Calculated properties

r2SCAN on r2SCAN+rVV10 geometries run on TaN(100) (cubic, clean, distorted), surface Ta atom (bonded to 5 N, and to C of the adsorbate; 0.5 Å below the adsorbate-free surface's top heavy atom) beside reacted acetic acid (split into C2H3O (on Ta) and OH (on Ta)), adsorption density 0.65 nm⁻² (remark: the thin slab distorts; the surface is metastable, as it has a lower form; other products may be lower) finished: atoms-in-molecules (AIM) charge on Ta in the ground state = 1.84 e, Q_Bader of Ta (final state, incl. core-hole charge) = 1.33 e
transition-state theory on rev-vdW-DF2//r2SCAN+rVV10 (no better than guessing on published processes) run on bare Si(100), with buckled dimers (p(2×2)) versus amorphous Si3N4 with 4.3 NH2 and 4.3 NH per nm², initial uptake of SiH4 with no inhibitor, precursor partial pressure 10 Pa (remark: this method missed its lab check on sticking probabilities; first steps on ideal surfaces, not a film's selectivity; one patch of a glass that a learned potential made; the slab has a lower form; this approach missed its lab check on selectivity; uptake on Si3N4 may be too low) finished: base-10 logarithm of the relative uptake rate on bare silicon versus Si3N4 at 400 °C = 9.9, base-10 logarithm of the relative uptake rate on bare silicon versus Si3N4 at 500 °C = 8.4
r2SCAN+rVV10//rev-vdW-DF2 run on the reaction HiPr-amd* → iPr-amd* + H* on Al/Ni-terminated NiAl(110), HiPr-amd: N,N'-diisopropylacetamidine, iPr-amd: N,N'-diisopropylacetamidinate (remark: not checked against measurements) finished: energy of reaction with all species adsorbed separately = -0.35 eV
B3LYP-D4/C-PCM run on Si(OSiH3)(OH)2-OSiH3 cluster model of SiO2 at the second transition state of H3PO4-mediated Si–O bond hydrolysis in water, 3 further explicit waters, etchant at 1 mol/L, associative path; at this point: 2 H transfers finished: d(Si–O) for the bond to the leaving group = 1.811 angstrom, modulus of the imaginary frequency ωi = 610 1/cm
r2SCAN+rVV10 run on bare Cu(111) surface, reaction CHO2* + H2O → HCOOH + OH* at a full inhibitor layer of HCOOH (bound by HCOOH → CHO2* + ½ H2; 6.7 per nm²), surface cell area 1.48 nm² finished: Bader charge on the reacting H atom in the transition state = 0.65 e
r2SCAN with HSE06 band edges run on cubic calcium fluoride, Si substituting for F finished: highest stable defect charge state = 5 e, lowest value of q among the stable charge states = -3 e
GGA-PBEsol run on CuAl (C2/m), atomic site-swapping disorder, long-range atomic order 0.76, ordered limit 1, random limit 0 finished: minimum Al–Al nearest-neighbor distance = 2.49 angstrom, minimum Al–Cu nearest-neighbor distance = 2.30 angstrom, minimum Cu–Cu nearest-neighbor distance = 2.36 angstrom
HSE06 run on hafnium silicate (HfSiO4) (I4_1/amd), complex formed by N substituting for O and H at an interstitial site, charge -1, spin 1/2, about C1 symmetry, nucleus: N with 1 H at 1.03 Å, 1 Si at 1.70 Å and 2 Hf at 2.18 to 2.28 Å, part of the defect, 3.86 Å from the atom with the most spin (remark: this charge is never the stable one) finished: smallest-magnitude principal value of the ¹⁴N hyperfine tensor = 0.00 MHz, ¹⁴N HFC principal value Aii (second largest in magnitude) = -0.24 MHz, ¹⁴N HFC tensor principal value of greatest magnitude = -0.26 MHz, core spin-polarisation contribution to the ¹⁴N Fermi contact term = 0.03 MHz